According to DD-r2SCANH with spin-orbit coupling, CaYO(BO3) (space group Pnma) has an excess of the least direct gap over the band gap by DD-r2SCANH of 0.00 eV.
According to DD-r2SCANH with spin-orbit coupling, BaWN3 (space group P2_1/c) has an excess of the least direct gap over the band gap by DD-r2SCANH of 0.04 eV.
At the DD-r2SCANH with spin-orbit coupling level, double perovskite Ba2ScSbO6 shows an excess of the least direct gap over the band gap by DD-r2SCANH of 0.06 eV.
According to DD-r2SCANH with spin-orbit coupling, CsAgO (space group I4/mmm) has an excess of the least direct gap over the band gap by DD-r2SCANH of 0.00 eV.
At the DD-r2SCANH with spin-orbit coupling level, ilmenite-type MgSnO3 (space group R-3) shows an excess of the least direct gap over the band gap by DD-r2SCANH of 0.21 eV.
At the DD-r2SCANH with spin-orbit coupling level, Mg2ZnN2 (space group I4/mmm) shows an excess of the least direct gap over the band gap by DD-r2SCANH of 0.12 eV.
At the DD-r2SCANH with spin-orbit coupling level, SrGe4O9 (space group P321) shows an excess of the least direct gap over the band gap by DD-r2SCANH of 0.00 eV.
According to DD-r2SCANH with spin-orbit coupling, CsTe4 (space group P2_1/c) has an excess of the least direct gap over the band gap by DD-r2SCANH of 0.00 eV.
According to DD-r2SCANH with spin-orbit coupling, SrNb2O6 (space group P2_1/c) has an excess of the least direct gap over the band gap by DD-r2SCANH of 0.00 eV.
According to DD-r2SCANH with spin-orbit coupling, wolframite-type ScNbO4 (space group P2/c) has an excess of the least direct gap over the band gap by DD-r2SCANH of 0.07 eV.
According to DD-r2SCANH, Al2CS (space group P-3m1) has an excess of the least direct gap over the band gap by DD-r2SCANH of 0.68 eV.
At the DD-r2SCANH level, high-pressure clinoenstatite (MgSiO3) (space group C2/c) shows an excess of the least direct gap over the band gap by DD-r2SCANH of 0.14 eV.
According to DD-r2SCANH with spin-orbit coupling, BaTeO3 (space group P2_1/m) has an excess of the least direct gap over the band gap by DD-r2SCANH of 0.02 eV.
According to DD-r2SCANH with spin-orbit coupling, LuInO3 (space group P6_3cm) has an excess of the least direct gap over the band gap by DD-r2SCANH of 0.17 eV.
According to DD-r2SCANH with spin-orbit coupling, LiYTe2 (space group R-3m) has an excess of the least direct gap over the band gap by DD-r2SCANH of 1.19 eV.
According to DD-r2SCANH, AlN (space group F-43m) has an excess of the least direct gap over the band gap by DD-r2SCANH of 1.03 eV.
At the DD-r2SCANH with spin-orbit coupling level, InAlS3 (space group P6_1) shows an excess of the least direct gap over the band gap by DD-r2SCANH of 0.13 eV.
According to DD-r2SCANH with spin-orbit coupling, brizziite (NaSbO3) has an excess of the least direct gap over the band gap by DD-r2SCANH of 0.15 eV.
According to DD-r2SCANH with spin-orbit coupling, MgAl2GeN4 (space group I-42m) has an excess of the least direct gap over the band gap by DD-r2SCANH of 0.00 eV.
According to DD-r2SCANH with spin-orbit coupling, MgGa2SnN4 (space group Pc) has an excess of the least direct gap over the band gap by DD-r2SCANH of 0.00 eV.
According to DD-r2SCANH with spin-orbit coupling, Mg2RuH6 (space group Fm-3m) has an excess of the least direct gap over the band gap by DD-r2SCANH of 0.00 eV.
At the DD-r2SCANH with spin-orbit coupling level, CsYP4O12 (space group C2/c) shows an excess of the least direct gap over the band gap by DD-r2SCANH of 0.04 eV.
At the DD-r2SCANH with spin-orbit coupling level, Ag2SO3 (space group P2_1/c) shows an excess of the least direct gap over the band gap by DD-r2SCANH of 0.04 eV.
According to DD-r2SCANH with spin-orbit coupling, LiI (space group P6_3/mmc) has an excess of the least direct gap over the band gap by DD-r2SCANH of 0.04 eV.
At the DD-r2SCANH with spin-orbit coupling level, Nb9O21(AsO4) (space group C2) shows an excess of the least direct gap over the band gap by DD-r2SCANH of 0.11 eV.
According to DD-r2SCANH with spin-orbit coupling, AcAgSe2 (space group P2_1/c) has an excess of the least direct gap over the band gap by DD-r2SCANH of 0.00 eV.
At the DD-r2SCANH with spin-orbit coupling level, La3In5O12 (space group Ia-3d) shows an excess of the least direct gap over the band gap by DD-r2SCANH of 0.00 eV.
According to DD-r2SCANH, NaMgBO3 (space group C2/c) has an excess of the least direct gap over the band gap by DD-r2SCANH of 0.00 eV.
According to DD-r2SCANH with spin-orbit coupling, OsGa3 (space group P4_2/mnm) has an excess of the least direct gap over the band gap by DD-r2SCANH of 0.25 eV.
At the DD-r2SCANH with spin-orbit coupling level, GeTeS (space group P21/c) shows an excess of the least direct gap over the band gap by DD-r2SCANH of 0.22 eV.
According to DD-r2SCANH with spin-orbit coupling, Mg4TeSe3 (space group R3m) has an excess of the least direct gap over the band gap by DD-r2SCANH of 0.00 eV.
According to DD-r2SCANH with spin-orbit coupling, Sn(OH)Cl (space group C2/m) has an excess of the least direct gap over the band gap by DD-r2SCANH of 0.03 eV.